Calculated properties

Ge(100)-(2×1) slab, one SH plus one H per dimer, every SH on the same row side, etch step (*Ge)2(*GeH)Ge(SH) + H2O(g) → (*Ge)2Ge(OH)(SH) + *GeH2 (H2O breaking the Ge-Ge dimer bond), site atom Ge initially bonded to S (2.26 Å) and three Ge (2.45, 2.46, 2.50 Å), 1.28 nm² supercell
functional: r2SCAN+rVV10
remark: not checked against measurements
E_ads of the reactant prior to reaction (more negative = stronger binding): -0.41 eV
reaction energy from the separated reactants to the product: -0.06 eV

low-cristobalite SiO2(101) carrying 4.9 single (Q³) SiOH groups per 100 Å², reaction Ge-O-H* + InMe3 → Ge-O-InMe2* + CH4 (next cycle's ligand exchange; following O-H* + GeCl4 → O-GeCl3* + HCl and then O-GeCl3* + H2O → O-GeCl2(OH)* + HCl and then O-GeCl2(OH)* + H2O → O-GeCl(OH)2* + HCl and then O-GeCl(OH)2* + H2O → O-Ge(OH)3* + HCl; the grafted Ge is bonded to one O of the surface), in-plane supercell area of 1.63 nm²
functional: r2SCAN+rVV10
remark: not checked against measurements
E(pre-reaction complex) − E(surface) − E(gas-phase reactant): -0.91 eV
net energy change from isolated reactants to isolated products: -1.67 eV
net energy change from isolated reactants to isolated products at the most favorable site examined: -1.88 eV
ΔE (separated reactants → adsorbed products, before desorption): -1.83 eV
energy of desorption of the volatile reaction product: 0.16 eV